DFT results

Crystal & System & Theory & Remark & Result \\
\hline
the gas-phase reaction Cu(acac)2 + H2 → CuH(acac) + Hacac & acac: acetylacetonato & PBE0-D3(BJ) & - & imaginary frequency of the transition state (absolute value) 648 cm⁻¹; d‡(H···H), breaking bond 0.937 Å; d$_{TS}$(Cu-O), breaking bond 2.848 Å; O-H distance of the forming bond at the TS 1.330 Å; Cu-H distance of the forming bond at the TS 1.652 Å \\
amorphous Si2N2O with 1.7 NH2, 3.4 OH and 3.4 NH per nm² & reaction O-[C3H9Si]* + HfCl4 → O-HfCl3* + [C3H9Si]Cl at a full inhibitor layer of (dimethylamino)trimethylsilane (bound by SiMe3(NMe2) + H* → SiC3H9* + C2H7N; 2.5 per nm²), less one molecule per cell,, 1.18 nm² cell & r2SCAN+rVV10 & one patch of a glass that a learned potential made; the slab has a lower form & d(Si–Cl) of the reacting pair at the TS 2.55 Å; d(Hf–O) of the reacting pair at the TS 2.11 Å; d(Si–O) of the reacting pair at the TS 2.22 Å; d(Hf–Cl) of the reacting pair at the TS 2.47 Å \\